First-principles data

W on Hf's site in HfO2 [Pca21] (net spin 2 μB at charge 0 and 3 μB at charge -1) was studied in DD-r2SCAN (remark: such values missed their lab check), where its vertical emission energy for radiative capture of an electron by the defect in charge state 0 equals 0.25 eV, its vertical electron photoionization energy of the defect in charge state -1 equals 3.16 eV, its vertical transition energy for radiative hole capture, initial charge state -1 equals 3.72 eV and its vertical optical ionization energy, hole to the valence band, initial charge state 0 equals 6.62 eV.